Al2 Pt1 Ru1 in No. 123 was studied in r2SCAN, where its density ρ equals 10.63 g/cm^3, its cohesion energy equals 5.77 eV atom⁻¹ and its total DOS at the Fermi energy equals 0.197 per eV per atom.
Within r2SCAN, Ag1 Br1 in No. 194 is found to have a density ρ of 5.41 g/cm^3, a decomposition energy (negative if stable) of 32 meV/atom and a cohesion energy of 2.52 eV atom⁻¹. In experiments on Ag1 Br1 (Fm-3m), the cohesive energy is 496.8 kJ/mol (enthalpy of atomisation at 298 K). In experiments on Ag1 Br1 (face centered cubic, Fm-3m), the density is 6.47 g/cm³.
skutterudite IrAs3 was studied in PBE, where its density ρ equals 8.76 g/cm^3, its decomposition energy (negative if stable) equals -68 meV/atom, its cohesion energy equals 4.48 eV atom⁻¹ and its total DOS at the Fermi energy equals 0.00 per eV per atom. In the lab, it shows a density of 9.12 g/cm³ (skutterudite, 298 K, X-ray density).
KCuV2O6 in C2/c was studied in r2SCAN, where its density ρ equals 3.61 g/cm^3, its decomposition energy (negative if stable) equals 12 meV/atom and its cohesion energy equals 5.34 eV atom⁻¹.
Within r2SCAN, Al2 Pd6 Si1 in No. 189 is found to have a density ρ of 9.23 g/cm^3, a decomposition energy (negative if stable) of 18 meV/atom, a cohesion energy of 4.81 eV atom⁻¹ and a total DOS at the Fermi energy of 0.34 per eV per atom.
rhombohedral perovskite RbGeBr3 was studied in r2SCAN, where its density ρ equals 3.66 g/cm^3, its decomposition energy (negative if stable) equals 17 meV/atom and its cohesion energy equals 2.91 eV atom⁻¹.
Zr2BSe in R-3m (no spin) was studied in r2SCAN, where its density ρ equals 6.41 g/cm^3, its cohesion energy equals 6.23 eV atom⁻¹ and its total DOS at the Fermi energy equals 0.32 per eV per atom.
Within PBE, Co2 P1 in No. 62 is found to have a density ρ of 7.76 g/cm^3, a decomposition energy (negative if stable) of 56 meV/atom, a cohesion energy of 5.03 eV atom⁻¹ and a total DOS at the Fermi energy of 1.07 per eV per atom. In the lab, it shows a density of 7.55 g/cm³ (theoretical density).
Cs5 Gd1 S4 in No. 82 was studied in PBE, where its density ρ equals 3.64 g/cm^3, its decomposition energy (negative if stable) equals 33 meV/atom and its cohesion energy equals 3.27 eV atom⁻¹.
Within PBE, Cs1 Gd1 Mo2 O8 in No. 164 is found to have a density ρ of 3.69 g/cm^3, a decomposition energy (negative if stable) of -38 meV/atom and a cohesion energy of 5.97 eV atom⁻¹.
Pt1 S1 in No. 131 (no spin) was studied in r2SCAN, where its density ρ equals 10.10 g/cm^3 and its cohesion energy equals 4.86 eV atom⁻¹. Experiment gives Pt1 S1 (P42/mmc) a cohesive energy of 4.83 eV per atom. Experiment gives Pt1 S1 (tetragonal, P42/mmc) a density of 10.25 g/cm³ (298 K).
Within r²SCAN+rVV10, fluoborite (Mg3(BO3)F3) is found to have a density ρ of 3.05 g/cm^3, a decomposition energy (negative if stable) of -19 meV/atom and a cohesion energy of 5.68 eV atom⁻¹. In experiments on it, the density is 2.98 g/cm³ (fluoborite, natural mineral).
wolframite-type FeVO4 in No. 13 was studied in r²SCAN+U, where its density ρ equals 4.76 g/cm^3 and its decomposition energy (negative if stable) equals 26 meV/atom. When FeVO4 (P-1) is measured, the density is 3.6 g/cm³.
C2 N2 S2 in No. 5 was studied in r²SCAN+D4, where its density ρ equals 1.60 g/cm^3 and its decomposition energy (negative if stable) equals 576 meV/atom.
Li5 S4 Tl1 in No. 164 was studied in r2SCAN, where its density ρ equals 3.26 g/cm^3, its decomposition energy (negative if stable) equals 38 meV/atom and its cohesion energy equals 3.35 eV atom⁻¹.
Ti2CuSi in Cmcm was studied in r2SCAN, where its density ρ equals 5.36 g/cm^3, its decomposition energy (negative if stable) equals 247 meV/atom, its cohesion energy equals 4.81 eV atom⁻¹ and its total DOS at the Fermi energy equals 0.73 per eV per atom.